Crystal  Space group  Case  Functional  Remark  Result
ordered Si₀.₅Ge₀.₅  P3m1  -  r2SCAN  doubtful: it includes the strain energy of another functional's geometry  energy of formation 0.03 eV/atom
Mo₃S₄Se₂  -  free-standing 2D crystal, in-plane strain: +1%, biaxial  r2SCAN  doubtful  ionization energy 6.10 eV
elpasolite-type Cs₂AgInF₆  -  -3% uniaxial deformation along [001]  r2SCAN  -  mean electron mass 0.45 m_e
ordered Mg₀.₅Zn₀.₅Ga₂O₄  F-43m  -  MACE-MPA-0 (machine-learned potential)  -  volume 10.8 Å³/atom